Simulation summary

Ba₂TlP₂ [No. 36] by PET-OMat-S (machine-learned potential) -> E_f -0.72 eV/atom
Ge₄SPoTe₂ [No. 42], biaxially strained by +2.4% in the (001) plane, cell otherwise fixed by DFT-r2SCAN -> E_strain 8.037 meV atom⁻¹, average in-plane normal stress (+ tensile, − compressive) 1.951 GPa